First-principles data

Calculations on Mn at the Σ11(332)[11̄0] STGB in bcc Mo (sitting substitutionally on Mo positions, solute excess counted as 4.3 solute atoms per nm²) with DFT-r2SCAN yield a shortest Mn-Mo contact of 2.46 angstrom, a net Bader charge of the Mn solute atom of -0.03 e and an extra boundary-normal displacement of the grains compared with the clean boundary (positive = expansion) of -0.16 angstrom.